1. In₃AlP₂As₂ in R3m, no. 160: r²SCAN (remark: without LO-TO splitting) highest zone-center phonon 428 cm-1
2. Sr₂PdPtSb₂ in Pc, no. 7: GGA-PBEsol elastic Debye temperature 209.8 K